{"formula": "Pb3SeTe2", "sg": "No. 71", "xc": "SevenNet-l3i5 (machine-learned potential)", "volume [Å^3/atom]": 34}